Calculated properties

Crystal & Space group & Case & Theory & Remark & Result \\
\hline
Si1 Tc5 Y1 & Amm2, #38 & - & r2SCAN & - & ΔE$_{f}$ -0.17 eV atom⁻¹ \\
ZnS & Pa-3 & (210) surface & r2SCAN & - & surface energy per unit area 0.47 J/m2 \\
HgNiO2 & R-3m & temperature: 300 & Boltzmann equation in r2SCAN+U & without scattering by spins & Tr(κ$_{ph}$)/3 at 300 K from the phonon Boltzmann equation at the r2SCAN+U level 21.41 W/m-K; lattice thermal conductivity κ$_{l}$ along the lowest-conductivity direction, calculated with r²SCAN+U at 300 K 17.25 W/m-K; lattice thermal conductivity anisotropy κ$_{max}$/κ$_{min}$ at 300 K (r2SCAN+U) 1.7 \\
As2 Ca3 O8 & P2$_{1}$/c, #14 & - & r2SCAN & - & net magnetic moment μ 0.00 μ_B/atom \\